DFT results

Q: What does DFT-PBEsol give for a neutral missing Au atom in AuSiSr in #156 (simulation box of 54 atoms)?
A: The mean density of states in a window of roughly ±0.4 eV centred on EF is 0.570 states/eV per atom.

Task: estimate the DFT (r2SCAN) result for Bi substituting for Sb in Cu2Pd5Sb in #69 (1-in-4 replacement).
Answer: mean density of states in a window of roughly ±0.4 eV centred on EF 0.479 states/eV per atom

Q: What does PBEsol+DMFT give for Ni2In3Bi in Fmm2?
A: The largest local d moment surviving at long times in the paramagnet is 0.069 μB, the largest unscreened (instantaneous) d-shell local moment is 0.969 μB and the quasiparticle mass enhancement factor m*/mb is 1.202.

Q: What does hybrid DFT (HSE06) give for PbCO3 in R32?
A: The calculated band gap is 4.5 eV.
In the lab, PbCO3 (Pnma) shows a band gap of 4.4 eV.

Q: What does PET-OMat-S (machine-learned potential) give for Au3Y4Zn in #123?
A: The Voigt–Reuss–Hill shear modulus is 29.48 GPa, the E_VRH is 78.08 GPa, the elastic constant C11 is 108.5 GPa, the elastic constant C12 is 58.88 GPa, the elastic constant C13 is 57.12 GPa and the elastic constant C33 is 104.0 GPa.

Q: What does DFT-PBEsol give for ZrIr5 in P2/m?
A: The mean density of states in a window of roughly ±0.4 eV centred on EF is 0.831 states/eV per atom, the Voigt–Reuss–Hill shear modulus is 182.3 GPa, the E_VRH is 459.2 GPa, the VRH Poisson's ratio is 0.260, the polycrystalline longitudinal elastic wave velocity vl is 5.357 km/s and the shear sound speed (polycrystalline) is 3.052 km/s.

Q: What does hybrid DFT (HSE06) give for a (010)-oriented ytterbium orthotantalate surface in #13 (10.7 Å thick) (remark: 4f levels left out)?
A: The ionization potential is 8.8 eV.

Task: estimate the DFT-PBEsol result for In6Zr in #225.
Answer: mean density of states in a window of roughly ±0.4 eV centred on EF 0.541 states/eV per atom

Task: estimate the SOGGA11 result for a neutral Ti vacancy in Zr3Ti3Ge2P in P-62m (27-atom cell).
Answer: mean density of states in a window of roughly ±0.4 eV centred on EF 0.747 states/eV per atom

Task: estimate the HSE12s result for a (100)-oriented Au2PdSn6 surface in #12 (20.2 Å thick) (remark: doubtful: it includes the strain energy of another functional's geometry).
Answer: E_surf 0.7 J/m²

Q: What does vdW-DF2 give for Mn substituting for Sn in Sr2SnO4 in P42/ncm (1 in 4)?
A: The total spin moment per cell is 3.008 μB and the maximum site-projected spin moment is 2.618 μB.

Task: estimate the BEEF-vdW result for NY3Zn in #62 (remark: doubtful: the average over energy may be far from the value at the Fermi level itself, and can even change the other way).
Answer: mean density of states in a window of roughly ±0.4 eV centred on EF 0.393 states/eV per atom

Task: estimate the DFT (LDA) result for the (100) surface of FeRhPd in P4/nmm (4.0 Å film).
Answer: mean density of states in a window of roughly ±0.2 eV centred on EF 1.412 states/eV per atom, spin polarization near the Fermi level -14.74 % and maximum site-projected spin moment 3.150 μB

Task: estimate the hybrid DFT (HSE06) result for 21R-carborundum in #160.
Answer: calculated max. energy gap near EF 2.735 eV and calculated energy separation between the highest filled and lowest empty states 2.735 eV
In the lab, it shows a band gap of 2.86 eV (21R, 4.2 K, indirect, exciton gap (exciton binding energy not added)).

Q: What does MS1 give for the (100) surface of Cd2SnSiP4 in I-4 (11.5 Å film)?
A: The ionization potential is 5.2 eV.

Task: estimate the r2SCAN+SOC result for neutral antisite Ga on the Au sublattice in AuGa2La in #166 (32-atom supercell, elemental reference states).
Answer: E_f 0.5 eV